Calculated properties

Calculations on CsMg2Zn2P3 (space group Pmmm, No. 47) with r2SCAN yield a splitting of the top two valence bands of 0.00 eV. Calculations on BaW2O4(PO4)2 (space group P21/c) with r2SCAN yield a splitting of the top two valence bands of 0.00 eV. With r2SCAN+rVV10, we obtain for C16H8F2N2O2 (space group P21/c) a splitting of the top two valence bands of 0.00 eV. With r2SCAN+rVV10, we obtain for LiBa2AgP2 (space group P-6m2, No. 187) a splitting of the top two valence bands of 0.00 eV.